Calculations on a single Al adatom on Rh(110) with DFT-PBEsol yield a d_min(adatom–Rh) at the lowest-energy adsorption site of 2.43 Å, a height above the topmost atom of the clean surface at the most stable adsorption site of 1.14 Å, a QTAIM (Bader) charge at the minimum-energy site of 1.32 e and an unsigned Hirshfeld spin moment of the adatom in its ground-state adsorption site of 0.00 Bohr magnetons.